Simulation summary

| crystal | symmetry | system | functional | electron affinity [eV] |
|---|---|---|---|---|
| Ge3O4 | - | (010) film, about 12 Å thick | HISS | 3.82 |
| Zn2SnCs2Te4 | C2/m | (010) facet, slab thickness = 9.0 Å | N12-SX | 2.33 |